| Compound | Symmetry | Case | Method | Formation enthalpy [eV] |
|---|---|---|---|---|
| tetragonal LiPt6Zn | P4/mmm, no. 123 | neutral Pt vacancy (V_Pt) (next to 2 Li, 8 Pt and 2 Zn), 32-atom cell, from the pure elements | GGA-PBEsol | 1.8 |